## free-standing (111) slab of polar orthorhombic (Pca21) ZrO$_2$ with 2 cation layers, polar axis ∥ c, 4 (O → 2 F)/46 Å² on each face, +/− faces defined by as-cut P
PBEsol on r²SCAN+rVV10 geometries results
remark: not checked against measurements
ΔE$_{bulk}$ of the parent phase relative to the m-phase (P21/c): 52.3 meV per cation

## rhombohedral antimony(III) telluride (R-3m, No. 166), magnesium interstitial
r²SCAN+rVV10 with HSE06 band edges + a hydrogenic model with r²SCAN's band mass results
remark: an unsure finite-size correction; a lower state may be missing; spin-orbit coupling matters here, and is left out; this method missed its lab check
(2+/1+) defect level above the top of the valence band: 0.43 eV
(2+/1+) defect level below the bottom of the conduction band: 0.00 eV
(1+/0) defect level above the top of the valence band: 0.43 eV
donor ionization energy (1+/0): 0.00 eV

## zincblende Si$_{0.5}$Ge$_{0.5}$, silicon divacancy, ordered compound, not a random alloy, M$_{tot}$(q = +1) = 1 μB, M$_{tot}$(q = 0) = 0 μB
DD-r²SCAN results
remark: the same atoms are lower as another defect; it has rearranged away from the named sites; the spin is unsure; may be a broken-symmetry spin state; such barriers missed their lab check, and real ones can be far lower
height of the crossing point above the initial-state minimum in the configuration coordinate diagram, hole capture at q = 0: 0.00 eV
nonradiative hole capture barrier in the Marcus approximation, charge state 0 before capture: 0.00 eV

## short-circuited Mo(110)/Pca2_1-Hf$_{0.5}$Zr$_{0.5}$O$_2$(001)/Mo(110) heterostructure, t = 8 cation layers, cation-ordered, Mo (bcc) strained to lattice-match the film, abrupt monodomain model, P = 0 for cubic fluorite, upper interface with La on every outermost cation site and 1/2 V_O per site, P up (toward the upper interface)
r²SCAN+rVV10 results
remark: not checked against measurements
zero-field out-of-plane polarisation of the structure at the film centre, referenced to the cubic fluorite phase: 52.9 μC/cm²
electric flux density at the center of the film: 52.7 μC/cm²
mid-film ε$_⊥$ (vs. bulk clamped to the film's in-plane lattice): 0.1 %
mean out-of-plane polar cation–anion displacement δ$_z$ in the bulk crystal: 0.29 angstrom

## InGaZnO$_4$ with an amorphous structure, O atom (of a hydroxyl; neighbours Ga at 1.95 Å (which has 5 O), Zn at 2.03 Å (5 O), In at 2.26 Å (5 O); H at 1.009 Å; 1.01 Å from the defect) at an O vacancy holding two H (charge +2; as one H on metal and a hydroxyl; the missing O was bonded to 2 In, 1 Ga and 1 Zn; nearest metals Ga at 2.0 Å, In at 2.2 Å, Zn at 2.5 Å, In at 2.5 Å and Zn at 3.2 Å)
LAK on r²SCAN geometries results
remark: such values missed their lab check; a learned potential made the glass
electric quadrupole coupling constant C_Q of the O-17 nucleus: -4.25 MHz
electric-field-gradient (EFG) asymmetry η: 0.36

## Ga vacancy with added H near the interface of amorphous SiO2 on amorphous InGaZnO4 (model 2), 2.4 Å into the a-InGaZnO$_4$ from interface 1
TASK results
remark: one site in one model; a metastable level in HSE06; the glass itself may hold the carrier; the defect moves or rebonds away from this site; includes a wider rearrangement of the stack; the same calculation in HSE06 missed its lab check
thermodynamic charge-state transition energy (+1/0) measured from the valence band top of amorphous InGaZnO$_4$: 0.47 eV

## monoclinic hafnia, iron interstitial, charge +2, spin 2, about Ci symmetry, nucleus: O with 4 Hf at 2.17 to 2.24 Å, 3.09 Å from the atom with the most spin, mean of 2 alike
r²SCAN on HSE06 geometries results
remark: in a test radical the isotropic part was over 25% off the all-electron value
isotropic ¹⁷O HFCC: -0.14 MHz
anisotropic part b of the ¹⁷O hyperfine interaction (A∥ = a$_{iso}$ + 2b): -0.48 MHz

## W(110)/amorphous Al$_2$O$_3$/W(110) with an excess of 6.2 O atoms nm⁻², Al atom (bonded to 5 O at 1.82 to 2.02 Å; 4.6 Å into the amorphous Al2O3 from the electrode's outer plane) in a stack
LAK ΔSCF on r²SCAN geometries results
remark: atoms' shifts narrowly missed their lab check; one small model of the interface; the stack has a lower, rebuilt form; the shift's zero is unsure by a few tenths of an eV; the frozen core made Al's shifts 12% off in test molecules
Al 2p BE shift (reference: mean peak position in amorphous Al$_2$O$_3$, 3–5.5 Å from the metal): 0.58 eV

## reaction Ta((CH3)3CN)(N(CH3)2)2(NH)* → Ta((CH3)3CN)(N(CH3)2)2N* + H* on N-terminated ε-TaN(10-11)
optB88-vdW//rev-vdW-DF2 results
remark: this method puts whole depositions too far uphill
reaction energy for separately adsorbed reactants and products: -0.96 eV

## wurtzite gallium nitride (P6$_3$mc, No. 186), boron substituting for nitrogen, q = +4, B relaxed off-site to a vacancy–interstitial-like geometry, no electron–phonon scattering, isotropic average
HSE06 (partly with r²SCAN force constants) + T-matrix and Boltzmann transport results
remark: the same calculation in r2SCAN missed its lab check on dopants that give free carriers; the defect's scattering is probably a little low; from a small supercell, whose images affect the defect strongly; the force constants are rough
defect density required to reduce the lattice thermal conductivity by 10% at 300 K: 1e+18 cm⁻³
defect density required to reduce the lattice thermal conductivity by 50% at 300 K: 1.7e+19 cm⁻³

## cleavage of the Mo–O bond by aqueous HF$_2$⁻ in the MoO$_2$(OH)-OMoO$_2$OH cluster model of MoO$_3$, 3 additional explicit H₂O, etchant at 1 mol L⁻¹, path starting with binding of the new group at the metal center
LC-ωPBE-D3(BJ)/SMD//B3LYP-D4 results
remark: this method missed its lab check; includes the metal's uptake of water; the metal may hold too few waters; forms with a further bridge, which can be much lower, were left out
free energy of the pre-reaction complex with respect to the isolated reactants at 25 °C: -7.4 kJ/mol
first transition-state free energy with respect to infinitely separated reactants (molybdenum–fluorine bond formation and hydrogen transfer, 25 °C): 7.9 kJ/mol
free energy of intermediate 1 (bond not yet cleaved, new ligand other than water bound to the metal) at 25 °C with respect to the separated reactants: -20.6 kJ/mol
ΔG$_{TS2}$ (Mo-F bond forming + H transfer, T = 25 °C, relative to the free reactants): -10.9 kJ/mol
relative free energy of the bond-intact second intermediate bearing a new non-aqua ligand on the metal (25 °C, sum of isolated reactants set to zero): -37.4 kJ/mol
G$_{rel}$ of the product complex (25 °C, reference: infinitely separated reactants): -2.1 kJ/mol

## amorphous SiO$_2$ surface bearing 4.1 OH groups per nm², reaction O-[C4H12NSi]* + AlMe3 → O-AlMe2* + [C4H12NSi]Me (AlMe3 = trimethylaluminium) at a full inhibitor layer of bis(dimethylamino)dimethylsilane (bound by SiMe2(NMe2)2 + H* → SiC4H12N* + C2H7N; 2.1 per nm²), 1.45 nm² periodic slab model
r²SCAN+rVV10 results
remark: not checked against measurements; one patch of a glass that a learned potential made; other bonds change too; the slab has a lower form
reaction energy including product desorption, relative to the separated reactants: -1.07 eV

## bare (111)-oriented copper surface, C atom (bonded to 3 H and C; one of 2 alike) of intact adsorbed acetylacetone (enol), coverage = 1.14/nm2
r²SCAN+rVV10 results
minimum C–H bond length: 1.09 angstrom
longest C–H bond length: 1.10 angstrom
C-C bond distance: 1.49 angstrom
height above the topmost non-hydrogen atom of the adsorbate-free surface: 3.2 angstrom

## β-Si$_3$N$_4$(0001) with NH$_2$ and NH coverages of 6.0 and 6.0 nm⁻², band of the Mo-N stretch of N bonded to Mo and Si (mixed with the twist of NH2 bonded to two Si; one mode per cell) at the reacting site before the step N-MoCl4* + NH3 → N-MoCl3(NH2)* + HCl (earlier: MoCl5 binds at N-H and loses Cl as HCl; one surface proton had also moved), slab model with a cell area of 1.5 nm²
GGA-PBEsol results
mean bond length ⟨r⟩ of the stretching bonds: 1.731 angstrom

## reaction [CrO$_2$(O$_2$)(H$_2$O)] + H$_2$O$_2$ ⇌ [CrO(O$_2$)$_2$(H$_2$O)] + H$_2$O in aqueous solution, ligand, in any protonation state: peroxide
DLPNO-CCSD(T)/CBS//B3LYP-D4 plus ωB97M-V/SMD solvation with no outer waters results
remark: not checked against measurements, and ωB97M-V/SMD's mean absolute error on binding constants is 8.1 log units; a large T1 diagnostic
log K value for the reaction at 25 °C: 4.9

## surface reaction CCH$_2$CH$_2$CCCH$_2$CHC_ads → CCH$_2$CH$_2$CCCHCHC_ads + H_ads on single-crystal Ru(0001)
harmonic transition-state theory on rev-vdW-DF2 results
remark: this method missed its lab check on barriers
log₁₀ of the forward rate constant k$_f$ (s⁻¹) at 200 °C: 7.8
log₁₀ of the forward rate constant k$_f$ (s⁻¹) at 300 °C: 8.8
log₁₀ of the forward rate constant k$_f$ (s⁻¹) at 400 °C: 9.5
log10 of the backward rate constant in site⁻¹ s⁻¹ at 300 °C and unit coverages: 6.0

## diamond cubic Si (Fd-3m), C on Si's site next to interstitial H, net spin 1 μB at charge 0 and 0 μB at charge -1
DD-r²SCAN results
mass-weighted lattice relaxation ΔQ between the 0 and -1 charge states: 1.24 amu^½ Å
peak atomic displacement for the 0/-1 charge-state pair: 0.16 angstrom

## amorphous indium gallium oxide (1:5 In:Ga) with one O replaced by Cl, site: O, original bonds: Ga 1.89/1.93/2.06/2.28 Å, Fermi level: CBM, reference states: ½Cl$_2$ and ½O$_2$
HISS results
remark: a learned potential made the glass; not checked against measurements; one site in one model; includes a lasting rearrangement of the glass; a lower form of another sort isn't counted
defect formation energy E^f[X^q] for q = +1: 2.28 eV

## Br substituting for one Rh atom 4.5 Å beneath the stepped Rh(211) surface
r²SCAN+rVV10 on rescaled rev-vdW-DF2 geometries results
remark: the same calculation in rev-vdW-DF2 missed its lab check on pure metals; the slab may have a lower magnetic state
Br-for-Rh substitutional energy with μ(Br) = E(HBr, gas) − ½E(H$_2$, gas) and μ(Rh) = E(solid Rh) per atom: 3.51 eV

## tantalum (Im-3m, No. 229), [1-10]-oriented step edge on the (110) face, obtained from the unreconstructed stepped (7 7 -2) surface with single-layer steps and 11.5 Å terraces
GGA-PBEsol results
remark: such dipoles came out smaller than the few measured ones
electric dipole moment of one repeat length of step (positive for work function change ΔΦ < 0): 0.601 D

## amorphous-phase GeS$_2$, one H2 molecule, diffusion bottleneck in a single cell, its center 2.47 Å from the closest atom of the guest-free glass, closest contact d(H–S) = 2.48 Å
rev-vdW-DF2 on r²SCAN+rVV10 geometries results
remark: not checked against measurements; a learned potential made the glass
permeation barrier (highest point on the lowest-barrier path through the glass, relative to the free gas): 0.18 eV
overall diffusion barrier along the optimal minimum-energy path (MEP) through the glass, referenced to the lowest-energy site: 0.27 eV

## B- and P-doped silica glass with B:P:Si = 3:2:14 (simulated as Si$_{28}$B$_6$P$_4$O$_{75}$), one CH4 molecule, transition state, bottleneck of one cell, ring atoms: 5 Si, 2 B and 7 O, center to nearest atom of unperturbed glass: 1.98 Å, shortest contact: 2.03 Å for H–O
r²SCAN+rVV10 results
remark: the glass is a bond-switching model; bonds of the glass change; counted from a lower form of the glass
rigid-host harmonic frequency ω of guest mode 7 (in descending order of frequency): 1370 cm-1
rigid-host harmonic frequency ω of guest mode 8 (in descending order of frequency): 1360 cm-1
rigid-host harmonic frequency ω of guest mode 9 (in descending order of frequency): 1320 cm-1
rigid-host harmonic frequency ω of guest mode 10 (in descending order of frequency): 530 cm-1
rigid-host harmonic frequency ω of guest mode 11 (in descending order of frequency): 450 cm-1
rigid-host harmonic frequency ω of guest mode 12 (in descending order of frequency): 420 cm-1

## SrMg$_2$Pd (Cmcm, No. 63), structure optimized with r2SCAN, axes chosen so that b > c > a
r²SCAN results
ballistic conductance per unit area across the (001) plane: 0.566 ×10¹⁵ S/m²
ballistic conductance per unit area across the (100) plane: 0.451 ×10¹⁵ S/m²
ballistic conductance per unit area across the (010) plane: 0.302 ×10¹⁵ S/m²
ballistic conductance per unit area across the (110) plane: 0.460 ×10¹⁵ S/m²
ballistic conductance per unit area across the (101) plane: 0.509 ×10¹⁵ S/m²
ballistic conductance per unit area across the (011) plane: 0.512 ×10¹⁵ S/m²

## surface reaction BHI_ads → BI_ads + H_ads on single-crystal Mo(321)
optB88-vdW//rev-vdW-DF2 results
remark: not checked against measurements
reaction energy for separately adsorbed reactants and products: -0.10 eV